CuSi2P3 [Cc], Al on Si's site, site 4a at 0.01 0.25 0.5 by HSE06 → (0/-1) level relative to the valence band maximum 0.05 eV, (0/-1) level's depth below the conduction band minimum 0.93 eV
RbDyO2 [R-3m], Zr_Dy by DD-RSH-CAM (remark: further charges may be stable; 4f levels left out) → (+1/0) level relative to the valence band maximum 6.19 eV, (+1/0) level's depth below the conduction band minimum 0.51 eV
AcScF6 [R-3], H_i by DD-RSH-CAM → (+1/-1) level relative to the valence band maximum 9.57 eV, (+1/-1) level's depth below the conduction band minimum 3.84 eV
Ti2SnO6 [P-31m], Cl_O by r2SCAN with HSE06 band edges → (+1/0) level relative to the valence band maximum 3.47 eV, (+1/0) level's depth below the conduction band minimum 0.01 eV
Ba2SrAs4 [Fdd2], Te_As, Wyckoff position 16b at (0.09, 0.33, 1.0) by HSE06 → (+1/0) level relative to the valence band maximum 0.58 eV, (+1/0) level's depth below the conduction band minimum 0.59 eV, (0/-1) level relative to the valence band maximum 0.82 eV, (0/-1) level's depth below the conduction band minimum 0.36 eV
Ag4CdSi2S7 [Cc], P_Si, 4a position with (x, y, z) = (0.14, 0.19, 0.72) by HSE06 (remark: further charges may be stable) → (+1/-1) level relative to the valence band maximum 1.42 eV, (+1/-1) level's depth below the conduction band minimum 0.96 eV
La2MgZnTe5 [Cmc21], Zr on La's site, site 4a at 0 0.13 0.38 by r2SCAN+rVV10 with HSE06 band edges → (+1/0) level relative to the valence band maximum 0.98 eV, (+1/0) level's depth below the conduction band minimum 0.39 eV
Y3Ga5O12 [Ia-3d], O vacancy by DD-RSH-CAM (remark: further charges may be stable) → (+2/+1) level relative to the valence band maximum 4.00 eV, (+2/+1) level's depth below the conduction band minimum 2.80 eV, (+1/0) level relative to the valence band maximum 4.20 eV, (+1/0) level's depth below the conduction band minimum 2.60 eV